Calculated properties

trigonal ZrAl4C4 (zirconium aluminum carbide) (P-3m1, #164); the RPA on formation and cohesion (on r²SCAN's orbitals); RPA cohesive energy 5.71 eV per atom
Ti2ZnN (Cmcm); the RPA on formation and cohesion (on r²SCAN's orbitals); RPA cohesive energy 4.82 eV per atom
orthorhombic ordered In0.5Ga0.5N (Pmc21, #26); the RPA on formation and cohesion (on r²SCAN's orbitals); RPA cohesive energy 3.99 eV per atom
monoclinic Y5ZrN6 (yttrium zirconium nitride) (C2/m, #12); the RPA on formation and cohesion (on r²SCAN's orbitals); RPA cohesive energy 6.58 eV per atom